cubic dirubidium sulfide by r²SCAN -> calculated electronic band gap 2.36 eV
SrAg2Se2 in P-3m1 by DFT-LDA -> V/N 22.8 A^3/atom